Formula & Space group & System & Method & Remark & Result \\
\hline
Co3V2O8 & Cmc21 & - & r²SCAN+U & - & magnetic moment 0.69 μB/atom \\
GdV$_{2}$Al$_{20}$(100) surface & Fd$\bar{3}$m & terminated by 2 Al, with GdAl$_{4}$ beneath & r²SCAN & - & vacuum work function 4.18 eV \\
C12H6F2N2O4Zn & Fdd2 & - & r²SCAN+rVV10 & - & exfoliation energy per unit area 18.7 meV/Å^2; exfoliation energy per atom 40 meV/atom; ionization potential (IP) of the isolated layer 6.34 eV; electron affinity of an isolated layer 3.00 eV \\
Ag$_{2}$(NO$_{3}$)Br & Pnma & H$_{i}$, reservoirs: phases into which the host would decompose & r²SCAN with HSE06 band edges & By its imaginary polar vibration the perfect crystal would distort at 0 K, and these numbers are for the undistorted form & formation energy in the +1 charge state with the Fermi level at the valence band maximum 0.17 eV; formation energy in the -1 charge state with the Fermi level at the valence band maximum 4.00 eV \\
thortveitite-type scandium pyrosilicate & - & P$_{Si}$, in the growth limit that most favours this defect & r²SCAN with HSE06 band edges & - & formation energy in the +1 charge state with the Fermi level at the valence band maximum -3.54 eV; formation energy in the 0 charge state with the Fermi level at the valence band maximum 1.89 eV; formation energy in the -1 charge state with the Fermi level at the valence band maximum 7.38 eV \\
α-gallium(III) phosphate & - & Al$_{Ga}$, in the growth limit that most favours this defect & r²SCAN with HSE06 band edges & Its formation energy is below zero at every Fermi level, so either the crystal takes up this defect in bulk, or a competing phase that would limit it isn't listed & formation energy in the 0 charge state with the Fermi level at the valence band maximum -0.12 eV \\
indium monophosphide & - & arsenic–vacancy pair moving on the phosphorus sublattice, +1 charge state & r²SCAN & - & migration barrier in all three dimensions 2.43 eV; highest transition-state energy among solute hops 2.17 eV \\
CaGa$_{4}$ & C2/m & dilute Ge dopant & r²SCAN & it replaces Ga & solution energy referenced to the solute chemical potential at saturation 0.48 eV; volume change of the host lattice 3.0 Å³ per solute atom \\
YMgScSe$_{4}$(001) surface & Imma & terminated by half a layer of Mg, with Sc$_{2}$Se$_{4}$ beneath, from the bulk band edges & r²SCAN+rVV10 & - & VBM depth below vacuum 6.06 eV \\
K$_{6}$Na$_{3}$GaSb$_{4}$ & P6$_{3}$/mmc & Na$_{Ga}$ & r²SCAN+rVV10 with HSE06 band edges & - & ZPL (e⁻ capture at q = 0) 0.88 eV; relaxation energy E$_{rel}$ (electron capture, initial charge 0) 0.22 eV; mean phonon energy E$_{ph}$ for capture of an electron by the 0 charge state 18 meV; lower limit on the Huang–Rhys factor for electron capture by a center of charge 0 12.0; classical energy barrier to non-radiative electron capture by the defect in charge state 0 0.50 eV; PL peak position for radiative electron capture by the 0 charge state 0.66 eV \\
wurtzite AlN & P63mc & B on Al's site next to Ge on Al's site & r²SCAN & - & E(d = 4.37 Å) − E(nearest pair) for q = +1 (lowest found) 0.06 eV \\
bixbyite yttrium sesquioxide & - & Ca$_{Y}$ & HSE06 & - & defect magnetic moment μ in the q = 0 state 1 μ_B; defect magnetic moment μ in the q = -1 state 0 μ_B \\
CdGaSbSe & R3m & F$_{Se}$ & HSE06 & further charges may be stable & ε(1−/1+) − E$_{v}$ 0.95 eV; E$_{c}$ − ε(1−/1+) 0.02 eV \\
CsTmZnSe$_{3}$ & Cmcm & V$_{Cs}$, in the growth limit that most favours this defect & r²SCAN+rVV10 with HSE06 band edges & further charges may be stable & ΔH$_{f}$ (E$_{F}$ = E$_{VBM}$ + E$_{g}$/2) 0.02 eV \\
ZnAl10O16 & R3m & Zn vacancy & HSE06 & - & ε(2−/1−) − E$_{v}$ 1.83 eV; E$_{c}$ − ε(2−/1−) 4.58 eV \\
rhombohedral chromium sesquiselenide(0001) surface & - & terminated by half a layer of Cr, with 3 Se beneath & r²SCAN & - & surface relaxation Δz of the outer Cr atoms (relative to the slab center, outward positive) -0.32 angstrom \\
BaCdSbF(101) surface & P4/nmm & Sb-terminated, with CdF beneath, from the bulk band edges & r²SCAN+rVV10 & - & CBM depth below vacuum 3.74 eV \\
Ag2CdSnS4 & I-42m & Sn vacancy & HSE06 & further charges may be stable & ε(0/2+) − E$_{v}$ 0.88 eV; E$_{c}$ − ε(0/2+) 0.43 eV \\
Ba$_{2}$GeSe$_{4}$(10$\bar{1}$) surface & P2$_{1}$/m & Ba-terminated, with Se beneath, from the bulk band edges & r²SCAN+rVV10 & - & CBM depth below vacuum 2.50 eV \\
Mg2B24C & P-4n2 & (001) surface, ending in Mg over 2 B, from the bulk band edges & r²SCAN & - & CBM depth below vacuum 2.58 eV \\
Ti$_{2}$Ni$_{2}$GaSb(101) surface & I$\bar{4}$2d & TiSb-terminated, with Ni and TiGa beneath, from the bulk band edges & r²SCAN & - & VBM depth below vacuum 4.59 eV \\
Sr3V2O8 & R-3m & (01-15) surface, ending in O over 2 O, from the bulk band edges & HSE06 & - & VBM depth below vacuum 7.80 eV \\
HgCd$_{3}$Te$_{4}$(102) surface & I$\bar{4}$2m & HgCd$_{3}$Te$_{4}$-terminated, with HgCd$_{3}$Te$_{4}$ beneath, from the bulk band edges & r²SCAN+rVV10 & - & VBM depth below vacuum 5.39 eV \\
ZnAu$_{2}$F$_{8}$ & P2$_{1}$/c & neutral V$_{Au}$, Au-rich & r²SCAN & - & Δμ$_{tot}$ 1 μ_B \\
tetragonal zirconium(IV) oxide & - & Gd$_{Zr}$ & HSE06 & 4f levels left out & ε(1−/1+) − E$_{v}$ 1.22 eV; E$_{c}$ − ε(1−/1+) 4.50 eV \\
Si2N2O & Cmc21 & N on O's site next to N on O's site & HSE06 & shallow levels aren't counted & max. stable charge state 2 e; most negative stable charge state -2 e \\
Ga1.958Dy0.042O3 & C2/m & random alloy & r²SCAN & - & average nearest-neighbor distance d(Ga–O) 1.94 angstrom; average nearest-neighbor distance d(Dy–O) 2.23 angstrom \\
KNbF6 & P42/mcm & (110) surface, ending in F over 2 F & r²SCAN & - & γ$_{surf}$ 0.16 J/m² \\
ZrTi(011) surface & Amm2 & terminated by 2 Zr, with Zr beneath & r²SCAN & - & vacuum work function 3.30 eV \\
Y$_{3}$Mg$_{2}$Au$_{3}$In(131) surface & Amm2 & terminated by half a layer of MgAu, with Y beneath & r²SCAN & - & vacuum work function 3.63 eV \\
C8H11NO7 & P-1 & (01-1) surface, ending in H over O, half a plane of H, half a plane of H, H, NHO, H2O and H3O, from the bulk band edges & HSE06 & - & CBM depth below vacuum 2.57 eV \\
OI-hafnium(IV) oxide & - & oxygen vacancy diffusion, ion charge: -2, path: the easiest that leads in all three directions & r²SCAN on a learned potential's paths & - & 3D migration barrier 0.64 eV \\